First-principles data

Crystal, Space group, System, Functional, Theoretical Eg [eV]
CsKZnPb, Ama2, at the lattice parameters of CsKCdPb, B1WC, 0.73